Relaxed structures from a DFT study of interstitial O near the interface of amorphous HfO2 on amorphous InGaZnO4

They can include metastable forms and reference structures, such as a clean host or a free molecule. Learned potentials proposed many of the starting structures, and made any amorphous part.

A periodic cell (Ga20Hf40In20O161Zn20, charge -1, net moment 1 μB), relaxed in r2SCAN:
261
Lattice="11 0 0 0 11 0 0 0 26.3517" pbc="T T T"
O 7.888 1.053 0.043
Zn 7.126 5.175 0.062
O 5.921 8.579 0.109
In 1.619 9.334 0.255
O 8.286 6.915 0.393
O 5.024 0.197 0.52
O 4.319 5.772 0.457
Ga 0.949 4.323 0.71
O 3.34 8.277 0.657
In 9.537 2.211 0.877
O 10.688 5.685 0.878
Zn 5.131 2.084 1.014
O 0.014 8.087 1.158
O 7.671 9.769 1.475
Zn 6.992 7.692 1.638
In 4.736 9.589 1.772
In 1.862 1.062 1.93
In 9.677 9.569 1.933
O 0.701 10.354 1.883
Zn 7.21 0.572 1.998
O 0.653 2.819 1.964
O 6.981 5.406 1.996
O 1.884 5.267 2.127
In 3.57 6.619 2.243
O 3.609 2.179 2.277
O 6.531 2.346 2.396
Ga 0.531 6.701 2.363
O 9.193 0.936 2.668
O 9.163 3.768 2.716
O 8.677 7.564 2.703
Ga 8.663 5.616 2.794
O 5.314 7.785 2.78
O 3.147 10.431 2.877
Zn 2.897 3.758 3.04
Zn 6.028 4.074 2.99
O 1.86 7.803 3.067
O 5.841 10.795 3.397
O 4.438 4.89 3.582
Ga 1.534 9.593 3.592
Zn 4.234 0.896 3.721
O 10.447 5.97 3.725
Zn 8.109 2.442 3.789
In 0.075 3.902 3.77
O 10.387 9.403 4.008
O 1.22 0.692 4.119
In 10.197 0.49 4.615
O 7.798 5.969 4.619
O 1.918 3.958 4.732
In 5.799 7.169 4.707
In 9.178 7.76 4.721
Ga 6.812 10.381 4.872
O 6.761 3.275 5.035
O 3.656 6.882 4.965
O 7.248 8.652 5.14
O 10.187 2.692 5.215
O 8.16 0.67 5.251
O 3.751 1.724 5.392
O 2.03 9.451 5.455
In 3.586 4.874 5.596
Ga 7.267 4.789 5.929
In 2.015 0.679 6.09
Zn 5.42 2.18 6.076
Ga 3.003 8.063 6.161
O 5.664 5.658 6.298
O 5.963 0.126 6.352
O 10.964 10.816 6.532
O 9.931 7.621 6.633
O 4.74 8.512 6.764
Zn 0.435 8.886 6.837
Ga 10.656 3.118 6.941
Ga 7.741 1.016 7.088
O 8.332 4.931 7.432
O 0.066 4.826 7.481
O 1.846 7.486 7.461
Ga 4.863 10.185 7.495
O 1.011 1.991 7.624
O 3.281 4.537 7.613
O 6.472 2.295 7.706
Ga 9.745 6.141 7.659
Zn 5.582 7.008 7.72
O 3.125 10.768 7.718
O 9.202 2.218 7.766
Zn 1.739 5.661 8.134
O 8.457 10.657 8.111
In 10.404 0.467 8.463
O 7.228 7.291 8.687
In 7.817 3.489 8.943
O 0.59 9.597 8.875
O 5.745 10.449 9.064
Zn 2.039 2.323 9.174
Ga 4.218 4.566 9.281
O 4.535 6.476 9.258
In 7.562 9.219 9.257
Ga 2.379 10.033 9.27
Zn 5.51 1.427 9.444
O 10.265 6.725 9.382
O 3.948 2.704 9.561
O 6.107 4.497 10.013
O 3.65 8.939 10.001
O 2.422 5.428 10.125
Ga 10.896 8.392 10.111
O 2.168 0.504 10.302
O 7.191 1.975 10.28
O 10.103 0.989 10.436
Ga 3.17 7.175 10.539
O 9.049 3.998 10.585
In 6.341 6.614 10.554
O 9.262 9.089 10.623
Ga 9.646 5.721 10.812
O 1.346 2.792 10.951
O 1.409 7.934 11.076
O 6.486 8.785 11.079
Ga 4.933 9.874 11.1
O 5.08 0.703 11.323
In 8.316 0.642 11.359
Zn 0.667 0.627 11.572
In 3.402 1.86 11.585
Ga 1.723 4.439 11.649
O 8.185 6.456 11.628
Zn 6.756 3.322 11.712
O 0.027 5.243 11.911
O 4.553 6.769 11.879
O 3.506 3.935 12.145
In 9.89 3.217 12.415
O 0.274 9.948 12.538
In 8.579 8.463 12.569
O 4.236 9.437 12.774
O 7.95 2.165 12.878
Ga 4.472 5.249 12.884
Ga 1.069 8.333 12.962
O 8.007 10.5 13.013
O 6.184 4.527 13.116
O 10.799 1.557 13.195
O 2.648 1.013 13.32
O 2.025 6.693 13.434
O 10.396 7.496 13.351
Zn 5.517 8.269 13.48
O 1.19 3.919 13.585
Zn 7.756 5.784 13.682
O 7.209 7.622 13.839
O 9.404 4.599 13.942
Zn 10.326 10.719 13.964
Hf 0.232 5.726 14.115
Zn 3.296 10.326 14.162
Hf 1.45 2.131 14.468
Hf 7.424 0.952 14.606
O 4.268 5.525 14.712
O 1.854 8.861 14.72
O 5.658 2.244 15.038
Hf 2.992 7.137 15.262
O 4.702 8.232 15.308
Hf 5.665 4.22 15.387
O 8.989 10.87 15.354
O 0.687 0.314 15.498
O 7.346 5.173 15.601
O 8.437 2.339 15.7
O 6.104 10.821 15.715
O 2.897 2.636 15.837
O 1.649 5.655 15.811
O 0.096 2.786 15.911
O 10.198 6.013 15.884
Hf 9.191 4.26 16.144
O 3.358 10.746 16.056
Hf 4.538 1.267 16.52
Hf 10.006 1.15 16.555
Hf 1.294 9.73 16.712
Hf 5.843 9.03 16.774
O 7.506 8.014 16.904
O 2.392 7.851 17.12
O 10.796 8.249 17.103
O 5.398 4.237 17.317
Hf 0.592 6.404 17.43
Hf 1.77 3.352 17.478
O 10.878 4.327 17.628
O 10.489 10.597 17.78
O 8.29 4.602 17.874
O 5.079 7.386 17.88
O 5.862 1.45 18.031
Hf 6.731 6.087 18.147
Hf 9.027 8.731 18.115
O 9.313 1.934 18.291
O 3.474 2.264 18.255
O 2.241 10.253 18.337
O 2.1 5.142 18.542
O 5.093 9.899 18.511
O 7.939 10.374 18.512
O 1.019 1.977 18.639
Hf 3.529 8.48 19.002
Hf 5.232 3.188 19.169
O 8.1 7.175 19.192
Hf 9.802 3.719 19.255
O 10.559 6.138 19.275
Hf 9.669 0.364 19.636
Hf 6.308 0.224 19.744
Hf 2.567 0.827 19.67
O 5.78 5.282 19.664
O 1.637 7.759 19.662
O 9.972 9.037 19.913
O 6.839 2.475 20.19
O 4.561 1.241 20.356
O 8.51 4.707 20.362
Hf 1.354 5.762 20.366
O 0.522 0.171 20.593
O 4.231 7.554 20.63
O 3.006 9.912 20.593
O 0.373 4.027 20.674
O 9.655 2.182 20.78
O 4.141 3.788 20.785
O 8.103 0.121 20.898
Hf 9.241 6.547 20.872
Hf 0.761 9.111 21.033
O 2.278 1.987 21.352
O 5.995 9.856 21.414
Hf 4.614 5.67 21.564
O 0.123 6.994 21.714
Hf 0.389 2.203 21.844
Hf 7.614 3.495 21.781
O 7.976 7.748 21.853
O 2.513 5.889 21.975
O 6.464 5.138 22.233
Hf 4.167 9.207 22.241
Hf 4.13 2.302 22.331
Hf 7.917 9.722 22.365
O 10.106 9.517 22.512
O 8.941 5.324 22.632
O 2.066 8.658 22.562
O 4.072 0.194 22.816
O 6.151 2.425 22.873
O 5.067 7.313 23.053
O 4.143 4.271 23.239
O 0.612 0.793 23.408
O 8.661 2.792 23.386
Hf 7.135 6.669 23.436
O 0.414 3.359 23.475
Hf 1.508 6.943 23.465
O 8.486 10.984 23.961
O 7.159 8.696 24.064
O 3.215 2.035 24.244
Hf 9.695 4.361 24.322
Hf 10.39 10.385 24.338
O 0.085 5.969 24.53
O 3.937 9.245 24.46
O 6.102 0.315 24.627
Hf 7.17 2.086 24.697
O 2.96 6.347 24.683
O 8.613 6.22 24.791
Hf 4.096 0.214 24.878
O 0.625 8.589 24.871
Hf 1.19 2.031 24.971
O 5.934 5.875 24.979
Hf 4.035 4.401 25.212
Hf 4.569 7.448 25.345
O 5.504 3.017 25.701
O 8.213 3.685 25.72
Hf 7.335 9.986 25.703
O 9.318 9.271 25.79
O 10.762 0.799 25.869
O 10.764 3.347 25.893
Hf 10.103 7.229 25.862
O 2.315 3.64 26.014
O 2.331 0.366 26.107

A periodic cell (Ga20Hf40In20O161Zn20), relaxed in r2SCAN:
261
Lattice="11 0 0 0 11 0 0 0 26.3517" pbc="T T T"
Zn 6.719 4.808 0.009
O 8.27 6.843 0.01
O 7.924 1.113 0.056
O 5.985 8.51 0.127
In 1.739 9.352 0.251
O 4.404 5.707 0.43
O 5.154 0.145 0.496
Ga 0.862 4.328 0.716
O 3.416 8.246 0.667
In 9.625 2.106 0.947
O 10.443 5.609 0.914
Zn 5.219 2.06 1.022
O 0.219 7.983 1.158
O 7.676 9.792 1.495
Zn 6.978 7.5 1.581
O 7.129 5.367 1.82
In 4.837 9.568 1.804
In 1.899 1.041 1.934
In 9.704 9.531 1.907
O 0.737 10.311 1.859
Zn 7.262 0.595 2.05
O 0.716 2.813 1.962
O 1.869 5.332 2.005
O 3.647 2.169 2.228
Ga 8.978 5.53 2.206
In 3.653 6.588 2.215
O 6.592 2.384 2.411
O 8.755 7.469 2.441
Ga 0.663 6.738 2.486
O 9.23 3.665 2.629
O 9.255 0.844 2.685
O 5.364 7.746 2.785
O 3.197 10.435 2.837
Zn 2.95 3.777 2.949
Zn 6.195 4.165 3.043
O 1.99 7.811 3.142
O 5.855 10.823 3.397
O 4.493 4.882 3.516
Ga 1.603 9.601 3.593
Zn 4.256 0.923 3.712
O 10.466 5.921 3.658
Zn 8.163 2.442 3.847
In 0.09 3.85 3.789
O 10.379 9.294 3.962
O 1.228 0.636 4.106
In 10.199 0.382 4.619
O 1.969 3.991 4.623
O 7.662 6.003 4.618
In 9.13 7.599 4.567
In 5.802 7.181 4.76
Ga 6.837 10.382 4.859
O 6.778 3.285 5.032
O 3.685 6.837 4.979
O 7.293 8.66 5.035
O 8.169 0.683 5.242
O 10.184 2.647 5.203
O 3.749 1.734 5.384
O 2.07 9.446 5.45
In 3.624 4.825 5.586
Ga 7.25 4.811 5.942
In 2.029 0.643 6.093
Zn 5.429 2.172 6.068
Ga 3.007 8.029 6.149
O 5.969 0.105 6.339
O 5.615 5.583 6.362
O 9.924 7.54 6.512
O 10.969 10.759 6.516
O 4.758 8.486 6.743
Zn 0.399 8.819 6.787
Ga 10.634 3.076 6.944
Ga 7.735 0.992 7.092
O 0.067 4.787 7.445
O 8.336 4.904 7.43
O 1.827 7.454 7.425
Ga 4.873 10.16 7.486
O 1 1.947 7.609
O 3.25 4.495 7.606
Ga 9.755 6.115 7.612
O 6.465 2.271 7.703
Zn 5.554 6.973 7.737
O 3.139 10.748 7.717
O 9.193 2.182 7.769
Zn 1.729 5.633 8.118
O 8.455 10.614 8.084
In 10.399 0.415 8.451
O 7.2 7.275 8.692
In 7.803 3.472 8.938
O 0.588 9.557 8.85
O 5.744 10.427 9.06
Zn 2.023 2.298 9.166
Ga 4.194 4.541 9.272
O 4.508 6.446 9.27
O 10.258 6.695 9.348
In 7.557 9.198 9.261
Ga 2.371 10.011 9.261
Zn 5.497 1.407 9.444
O 3.934 2.683 9.559
O 6.093 4.478 10.025
O 3.639 8.913 9.993
O 2.394 5.41 10.126
Ga 10.892 8.357 10.087
O 2.151 0.481 10.292
O 7.175 1.962 10.277
O 10.094 0.953 10.418
Ga 3.15 7.153 10.546
O 9.023 3.98 10.595
In 6.327 6.597 10.558
O 9.264 9.056 10.611
Ga 9.628 5.705 10.79
O 1.339 2.77 10.951
O 1.392 7.918 11.078
O 6.48 8.775 11.092
Ga 4.917 9.856 11.092
O 5.063 0.683 11.318
In 8.31 0.647 11.356
Zn 0.649 0.619 11.566
In 3.387 1.844 11.578
Ga 1.7 4.422 11.648
O 8.176 6.443 11.626
Zn 6.751 3.336 11.704
O 10.996 5.228 11.915
O 4.542 6.755 11.887
O 3.49 3.921 12.151
In 9.86 3.231 12.443
In 8.567 8.45 12.555
O 0.271 9.953 12.556
O 4.213 9.42 12.765
O 7.924 2.168 12.881
Ga 4.461 5.231 12.886
Ga 1.051 8.332 12.963
O 8.056 10.504 13.022
O 6.186 4.533 13.144
O 10.768 1.556 13.198
O 2.633 1.011 13.323
O 2.005 6.692 13.441
O 10.381 7.492 13.362
Zn 5.499 8.244 13.454
O 1.163 3.917 13.59
Zn 7.755 5.796 13.715
O 7.199 7.625 13.842
Zn 10.266 10.716 13.948
O 9.375 4.604 13.982
Hf 0.213 5.729 14.124
Zn 3.28 10.32 14.148
Hf 1.424 2.122 14.46
Hf 7.414 0.969 14.61
O 4.252 5.515 14.715
O 1.844 8.859 14.73
O 5.647 2.252 15.04
Hf 2.983 7.134 15.257
O 4.698 8.222 15.295
Hf 5.667 4.23 15.38
O 8.962 10.878 15.381
O 0.666 0.317 15.51
O 8.421 2.357 15.706
O 7.331 5.214 15.688
O 6.086 10.834 15.71
O 2.872 2.62 15.837
O 1.638 5.657 15.82
O 0.081 2.794 15.922
O 10.187 6.019 15.907
O 3.351 10.734 16.052
Hf 9.187 4.264 16.187
Hf 4.522 1.269 16.508
Hf 9.994 1.156 16.56
Hf 5.83 9.039 16.747
Hf 1.304 9.739 16.703
O 7.513 8.062 16.898
O 2.397 7.856 17.125
O 10.801 8.265 17.114
O 5.36 4.239 17.306
Hf 0.595 6.416 17.433
Hf 1.762 3.354 17.472
O 10.883 4.341 17.638
O 10.476 10.606 17.815
O 5.082 7.397 17.872
O 5.849 1.459 18.024
O 8.302 4.604 17.951
Hf 6.742 6.1 18.103
Hf 9.034 8.756 18.115
O 9.325 1.987 18.284
O 3.464 2.267 18.252
O 2.247 10.266 18.34
O 2.109 5.144 18.544
O 5.104 9.908 18.511
O 7.961 10.406 18.552
O 1.02 1.987 18.658
Hf 3.539 8.494 18.986
Hf 5.214 3.204 19.134
O 8.111 7.172 19.158
Hf 9.824 3.787 19.291
O 10.581 6.121 19.302
Hf 9.659 0.433 19.625
O 5.813 5.281 19.643
Hf 6.303 0.237 19.733
Hf 2.556 0.843 19.67
O 1.653 7.771 19.67
O 9.973 8.898 19.959
O 6.841 2.499 20.156
O 4.559 1.266 20.362
Hf 1.374 5.765 20.361
O 8.628 4.786 20.525
O 0.496 0.165 20.599
O 4.251 7.58 20.618
O 2.993 9.926 20.603
O 9.678 2.213 20.746
O 0.422 4.031 20.715
O 4.138 3.814 20.761
O 8.105 0.171 20.914
Hf 9.258 6.706 20.877
Hf 0.784 9.116 21.024
O 2.27 1.984 21.379
O 5.978 9.923 21.432
Hf 4.642 5.696 21.524
Hf 7.559 3.514 21.721
O 0.156 7.015 21.741
O 7.89 7.852 21.8
Hf 0.379 2.23 21.858
O 2.542 5.918 21.972
O 6.481 5.182 22.21
Hf 4.17 9.238 22.238
Hf 4.13 2.327 22.313
Hf 7.902 9.792 22.388
O 2.077 8.679 22.582
O 10.072 9.539 22.555
O 4.044 0.232 22.839
O 8.918 5.629 22.841
O 6.172 2.436 22.879
O 5.074 7.374 23.035
O 8.755 2.842 23.231
O 4.156 4.287 23.195
O 0.626 0.817 23.435
Hf 7.134 6.738 23.419
Hf 1.541 6.952 23.443
O 0.432 3.392 23.502
O 8.519 0.109 24.003
O 7.214 8.761 24.097
O 3.278 2.126 24.299
Hf 9.704 4.392 24.293
Hf 10.413 10.417 24.355
O 3.97 9.27 24.488
O 6.136 0.338 24.602
Hf 7.326 2.035 24.59
O 0.111 6.011 24.59
O 2.975 6.336 24.689
Hf 4.14 0.245 24.881
O 5.946 5.907 24.904
O 0.666 8.641 24.889
Hf 1.205 2.059 24.991
O 8.565 6.408 24.974
Hf 3.97 4.357 25.158
Hf 4.594 7.439 25.326
O 8.156 3.752 25.495
O 5.548 3.107 25.759
Hf 7.314 10.023 25.767
O 10.826 0.798 25.908
O 10.703 3.334 25.908
Hf 10.237 7.319 25.882
O 9.362 9.306 25.862
O 2.236 3.697 25.991
O 2.396 0.396 26.116

A periodic cell (Ga20Hf40In20O161Zn20), relaxed in r2SCAN:
261
Lattice="11 0 0 0 11 0 0 0 26.3517" pbc="T T T"
O 7.78 1.085 0.071
O 6.017 8.419 0.131
In 1.658 9.314 0.264
O 5.173 0.083 0.436
O 4.385 5.731 0.432
Ga 0.911 4.334 0.749
O 3.407 8.289 0.653
In 9.503 2.209 0.843
Zn 5.248 2.025 0.967
O 10.399 5.592 0.991
O 0.138 7.99 1.149
Zn 7.005 7.59 1.631
O 7.592 9.768 1.557
O 7.203 5.487 1.686
In 4.831 9.582 1.816
In 1.891 1.058 1.893
O 0.751 10.316 1.907
O 0.758 2.855 1.995
O 1.856 5.395 2.001
In 9.675 9.585 2.019
Zn 7.269 0.61 2.076
O 3.669 2.174 2.177
In 3.636 6.631 2.188
O 6.604 2.452 2.351
Ga 8.978 5.549 2.351
O 8.78 7.491 2.431
Ga 0.64 6.79 2.5
O 9.245 0.893 2.653
O 9.217 3.687 2.674
Zn 6.167 4.249 2.817
O 5.346 7.772 2.8
O 3.222 10.481 2.845
Zn 2.975 3.791 2.906
O 1.981 7.861 3.125
O 5.856 10.89 3.406
O 4.521 4.917 3.467
Ga 1.65 9.655 3.599
Zn 4.246 0.98 3.714
O 10.48 5.948 3.706
Zn 8.118 2.467 3.832
In 0.109 3.853 3.802
O 10.316 9.334 4.032
O 1.238 0.653 4.121
O 7.68 5.976 4.536
In 10.204 0.438 4.634
O 2.007 4.003 4.584
In 9.112 7.626 4.601
In 5.775 7.17 4.753
Ga 6.828 10.387 4.857
O 3.657 6.821 4.975
O 7.26 8.652 5.025
O 6.79 3.247 5.067
O 8.171 0.675 5.248
O 10.212 2.657 5.223
O 3.746 1.77 5.397
O 2.083 9.457 5.454
In 3.648 4.805 5.57
Ga 7.27 4.8 5.894
In 2.035 0.657 6.11
Zn 5.436 2.166 6.085
Ga 2.995 8.021 6.149
O 5.964 0.096 6.343
O 5.644 5.601 6.322
O 9.908 7.554 6.536
O 10.98 10.776 6.529
O 4.75 8.471 6.741
Zn 0.391 8.835 6.793
Ga 10.635 3.083 6.968
Ga 7.737 0.988 7.096
O 8.337 4.903 7.403
O 1.813 7.46 7.425
O 0.072 4.796 7.45
Ga 4.874 10.144 7.489
O 1.006 1.958 7.624
O 3.274 4.508 7.595
Ga 9.75 6.116 7.622
O 6.461 2.249 7.726
Zn 5.562 6.962 7.734
O 3.144 10.748 7.725
O 9.192 2.183 7.777
Zn 1.741 5.635 8.11
O 8.459 10.61 8.088
In 10.399 0.418 8.464
O 7.207 7.266 8.691
In 7.796 3.475 8.934
O 0.587 9.558 8.859
O 5.748 10.412 9.062
Zn 2.023 2.293 9.182
Ga 4.197 4.537 9.274
O 4.513 6.444 9.266
In 7.562 9.19 9.262
Ga 2.372 10.008 9.265
Zn 5.501 1.397 9.447
O 10.256 6.695 9.355
O 3.934 2.679 9.562
O 6.095 4.476 10.018
O 3.639 8.907 9.995
O 2.399 5.402 10.12
Ga 10.893 8.355 10.094
O 2.151 0.475 10.3
O 7.177 1.963 10.288
O 10.092 0.95 10.431
Ga 3.152 7.147 10.546
O 9.032 3.976 10.581
In 6.329 6.591 10.559
O 9.264 9.051 10.617
Ga 9.631 5.7 10.794
O 1.336 2.763 10.961
O 1.394 7.909 11.081
O 6.483 8.765 11.093
Ga 4.92 9.845 11.094
O 5.065 0.673 11.316
In 8.305 0.638 11.364
Zn 0.65 0.605 11.575
In 3.391 1.836 11.583
Ga 1.705 4.416 11.649
O 8.177 6.432 11.628
Zn 6.747 3.323 11.712
O 0.001 5.218 11.913
O 4.542 6.745 11.886
O 3.494 3.914 12.145
In 9.866 3.216 12.43
In 8.569 8.441 12.561
O 0.267 9.94 12.56
O 4.218 9.41 12.768
O 7.927 2.158 12.889
Ga 4.462 5.224 12.888
Ga 1.05 8.319 12.965
O 8.057 10.494 13.029
O 6.183 4.521 13.141
O 10.77 1.546 13.2
O 2.635 0.999 13.323
O 2.007 6.678 13.441
O 10.381 7.477 13.36
Zn 5.502 8.237 13.464
O 1.172 3.907 13.589
Zn 7.757 5.78 13.706
O 7.2 7.611 13.845
O 9.383 4.587 13.974
Zn 10.266 10.708 13.955
Hf 0.214 5.713 14.123
Zn 3.279 10.306 14.148
Hf 1.424 2.112 14.459
Hf 7.418 0.96 14.619
O 4.252 5.505 14.716
O 1.841 8.845 14.729
O 5.65 2.248 15.049
Hf 2.98 7.12 15.26
O 4.696 8.207 15.302
Hf 5.666 4.224 15.391
O 8.965 10.873 15.389
O 0.665 0.307 15.512
O 8.425 2.347 15.717
O 7.338 5.192 15.665
O 6.083 10.819 15.708
O 2.876 2.612 15.832
O 1.637 5.641 15.823
O 0.087 2.787 15.922
O 10.186 6.008 15.903
O 3.345 10.72 16.049
Hf 9.182 4.257 16.183
Hf 4.516 1.254 16.504
Hf 9.999 1.149 16.573
Hf 1.294 9.724 16.7
Hf 5.828 9.027 16.753
O 7.507 8.04 16.91
O 2.39 7.841 17.124
O 10.793 8.251 17.113
O 5.372 4.265 17.323
Hf 0.587 6.404 17.434
Hf 1.755 3.346 17.462
O 10.872 4.33 17.642
O 10.466 10.592 17.817
O 8.297 4.605 17.949
O 5.078 7.388 17.886
O 5.838 1.455 18.016
Hf 6.736 6.096 18.135
Hf 9.029 8.745 18.12
O 3.459 2.269 18.247
O 9.317 1.968 18.298
O 2.238 10.249 18.335
O 2.104 5.135 18.541
O 5.088 9.904 18.501
O 7.946 10.392 18.548
O 1.018 1.966 18.633
Hf 3.532 8.482 18.986
Hf 5.201 3.201 19.136
O 8.104 7.176 19.186
Hf 9.807 3.773 19.29
O 10.576 6.117 19.306
Hf 9.639 0.404 19.638
Hf 6.291 0.233 19.727
Hf 2.552 0.829 19.655
O 5.836 5.276 19.686
O 1.649 7.758 19.665
O 9.972 8.925 19.954
O 6.831 2.484 20.134
O 4.547 1.255 20.351
Hf 1.374 5.756 20.355
O 8.621 4.771 20.532
O 0.495 0.17 20.596
O 4.242 7.575 20.628
O 2.973 9.906 20.598
O 0.417 4.016 20.696
O 9.66 2.196 20.76
O 4.157 3.814 20.779
O 8.077 0.157 20.919
Hf 9.255 6.688 20.899
Hf 0.784 9.114 21.016
O 2.268 1.991 21.344
O 5.955 9.904 21.412
Hf 4.667 5.711 21.576
Hf 7.513 3.516 21.705
O 0.159 7.021 21.734
Hf 0.379 2.215 21.822
O 7.905 7.83 21.853
O 2.538 5.912 21.972
Hf 4.17 9.207 22.23
Hf 4.108 2.322 22.306
O 6.516 5.195 22.273
Hf 7.853 9.773 22.402
O 10.055 9.568 22.535
O 2.052 8.69 22.603
O 3.999 0.209 22.814
O 6.131 2.409 22.843
O 8.973 5.659 22.836
O 5.046 7.333 23.049
O 4.147 4.287 23.208
O 8.653 2.89 23.259
O 0.644 0.811 23.416
Hf 1.542 6.945 23.427
O 0.375 3.369 23.476
Hf 7.239 6.716 23.528
O 8.493 0.054 24.033
O 7.063 8.764 24.059
O 3.248 2.106 24.272
Hf 9.67 4.387 24.303
Hf 10.442 10.46 24.298
O 6.079 0.316 24.537
O 3.952 9.249 24.47
Hf 7.237 2.013 24.589
O 0.15 5.932 24.57
O 2.957 6.348 24.699
Hf 4.078 0.223 24.844
O 5.905 5.847 24.884
O 0.522 8.612 24.913
Hf 1.202 2.131 24.973
Hf 4.028 4.373 25.178
O 8.527 6.205 25.24
Hf 4.59 7.44 25.301
O 8.263 3.555 25.648
O 5.576 3.06 25.689
O 8.899 8.687 25.782
Hf 7.217 10.06 25.791
O 10.781 0.959 25.862
O 10.77 3.447 25.912
Hf 10.227 7.089 25.892
O 2.3 3.682 26.027
O 2.346 0.36 26.101
Zn 6.969 4.914 26.219
O 9.56 9.937 26.2
